crystal  symmetry  system  functional  result
W5Si3B  P63/mcm  no spin  DFT-PBE  formation energy -0.1 eV/atom
Nb3Mn8Zn2Al3  I4/mmm  -  DFT-r2SCAN  largest atomic moment 3.37 μB; magnetisation 1.10 T; size of the spin polarisation at Fermi level 6 %; lead of parallel spins over the best other order 104.8 meV per magnetic atom